Q: What does HSE06 on r2SCAN+rVV10 geometries give for a coherent, periodic (110) multilayer of perovskite-phase SrTiO3 and BaZrO3 (alternating 2 and 2 cation planes, zero stress) (remark: not checked against measurements)?
A: The energy relative to 0.5 perovskite SrTiO3 + 0.5 perovskite BaZrO3 is 126.6 meV per formula unit.